First-principles data

* Rb4ICl3 in Pm-3m: PBEsol0 (remark: doubtful: it includes the strain energy of another functional's geometry) energy of mixing ΔE_mix (reference states: RbCl and RbI, both in space group Fm-3m) 43.86 meV atom⁻¹